Computed values

r2SCAN+rVV10 gives the (100) surface plane of Y₄Al₂O [I4/mmm] (11.4 Å slab) a surface energy of 1.32 J/m2.
SevenNet-l3i5 (machine-learned potential) gives the (110) surface plane of Ba₂YMoO₆ [Fm-3m] (11.8 Å slab) a surface energy of 0.86 J/m2.
rMS-RPBEl gives the (10-10) surface plane of Y₃CoAl₃Sn₂ [P-62m] (6.2 Å slab) (remark: doubtful: it includes the strain energy of another functional's geometry) a surface energy of 1.03 J/m2.
PBEsol+SOC gives the (100) surface of UNCl [P4/nmm] (11.4 Å film) a surface energy of 1.01 J/m2.
rMS-RPBEl predicts that the (001) surface plane of Hf₂CoN₂ [I4/mmm] (17.4 Å slab) (remark: doubtful: it includes the strain energy of another functional's geometry) has a surface energy of 1.30 J/m2.
r2SCAN meta-GGA gives the (100) surface plane of bismuth oxysulfide (Bi₂O₂S) [Pnnm] (7.6 Å slab) a surface energy of 0.53 J/m2.
WC gives the (110) surface of ZnAl3 [P4/mmm] (10.0 Å film) (remark: doubtful: it includes the strain energy of another functional's geometry) a surface energy of 0.98 J/m2.
PET-MAD-S 1.6+D3(BJ) (machine-learned potential) gives the (010) surface plane of lanthanum diarsenide (LaAs₂) [P2₁/c] (10.2 Å slab) a surface energy of 0.96 J/m2.
MACE-MPA-0 (machine-learned potential) predicts that the (110) surface plane of WCr₄ [I4/m] (9.2 Å slab) has a surface energy of 3.37 J/m2.
SOGGA predicts that the (100) surface plane of BaAu₂BiSb [P4/nmm] (9.9 Å slab) (remark: doubtful: it includes the strain energy of another functional's geometry) has a surface energy of 0.64 J/m2.
HSE12s gives the (111) surface plane of Rh₃Ga [Pm-3m] (8.8 Å slab) (remark: doubtful: it includes the strain energy of another functional's geometry) a surface energy of 1.66 J/m2.
r2SCAN meta-GGA gives the (110) surface plane of Mg₅Ni [P4/mmm] (4.4 Å slab) a surface energy of 0.91 J/m2.
r2SCAN meta-GGA predicts that the (010) surface plane of double perovskite La₂CoPtO₆ (8.7 Å slab) has a surface energy of 1.22 J/m2.
SevenNet-0 (machine-learned potential) predicts that the (11-20) surface plane of CaYS₂ [P6₃/mmc] (5.8 Å slab) has a surface energy of 0.75 J/m2.
r2SCAN meta-GGA predicts that the (001) surface plane of zinc oxide (ZnO) [Pnma] (10.4 Å slab) has a surface energy of 0.67 J/m2.
WC gives the (101) surface plane of γ-zirconium monohydride (5.4 Å slab) (remark: doubtful: it includes the strain energy of another functional's geometry) a surface energy of 1.69 J/m2.
r2SCAN meta-GGA predicts that the (100) surface of MgPtIn [I4mm] (15.6 Å film) has a surface energy of 1.18 J/m2.
HSE06 hybrid DFT predicts that the (11-20) surface plane of BaIrGaO₆ [P312] (7.8 Å slab) (remark: doubtful: it includes the strain energy of another functional's geometry) has a surface energy of 0.47 J/m2.
GGA-PBEsol gives the (110) surface of RhCo4 [I4/mmm] (5.4 Å film) a surface energy of 2.82 J/m2.
optPBE-vdW predicts that the (001) surface plane of Rb₄OBr₂ [I4/mmm] (8.5 Å slab) has a surface energy of 0.15 J/m2.
PET-MAD-S 1.6 (machine-learned potential) gives the (11-20) surface plane of ScNbC₂ [P6₃/mmc] (4.8 Å slab) a surface energy of 2.79 J/m2.
GGA-PBEsol predicts that the (11-20) surface plane of CaZnPH [P6₃mc] (9.9 Å slab) has a surface energy of 0.83 J/m2.
PET-OMat-S (machine-learned potential) predicts that the (101) surface plane of Mg₅La₄Y [P4/mmm] (11.4 Å slab) has a surface energy of 0.77 J/m2.
r2SCAN meta-GGA predicts that the (100) surface plane of Li₂TlMnBr₆ [P-1] (10.4 Å slab) has a surface energy of 0.15 J/m2.
MS0 gives the (100) surface plane of BeAg₂SnS₄ [I-4] (14.1 Å slab) (remark: doubtful: it includes the strain energy of another functional's geometry) a surface energy of 0.68 J/m2.
PET-OMat-S (machine-learned potential) gives the (11-20) surface plane of FePtPdNi [R3m] (6.7 Å slab) a surface energy of 1.94 J/m2.
MS0 predicts that the (100) surface plane of Li₂RaGeSe₄ [I-42m] (10.5 Å slab) (remark: doubtful: it includes the strain energy of another functional's geometry) has a surface energy of 0.39 J/m2.
PET-OMAD-S (machine-learned potential) predicts that the (100) surface of Au2InSn [Pmmn] (8.5 Å film) has a surface energy of 0.81 J/m2.
WC predicts that the (001) surface plane of Mg₅Rh₆Cu [Immm] (6.5 Å slab) (remark: doubtful: it includes the strain energy of another functional's geometry) has a surface energy of 1.88 J/m2.
HSE06 hybrid DFT predicts that the (11-20) surface of BaAg2 [P6/mmm] (14.4 Å film) (remark: doubtful: it includes the strain energy of another functional's geometry) has a surface energy of 0.57 J/m2.
HISS predicts that the (001) surface plane of YCo₂In [Pmma] (14.1 Å slab) (remark: doubtful: it includes the strain energy of another functional's geometry) has a surface energy of 1.09 J/m2.
vdW-DF-cx gives the (11-20) surface plane of NiAgCu₂ [R3m] (6.6 Å slab) (remark: doubtful: it includes the strain energy of another functional's geometry) a surface energy of 1.88 J/m2.